DFT results

Within PET-MAD-S 1.6 (machine-learned potential), Ti<sub>3</sub>CN<sub>2</sub> in P-3m1 is found to have a lowest ω<sub>opt</sub>(Γ) (< 0 if imaginary) of 173.5 1/cm.
The (11-20) surface of hexagonal ZnS (11.3-Å-thick slab) was studied in HSE06@PBE, where its ionization potential (IP) equals 6.95 eV. Experiment gives ZnS (phase not stated) an ionisation energy of 7.5 eV (photothreshold).
W substituting for Ta in HfTaC2 in R-3m (25% W) was studied in rev-vdW-DF2, where its DOS within ~0.4 eV of E<sub>F</sub> equals 0.281 states/eV per atom.
Within MACE-MPA-0 (machine-learned potential), a neutral Mo interstitial in Mo in Im-3m (32-atom cell, from the pure elements) is found to have a formation enthalpy of 8.76 eV.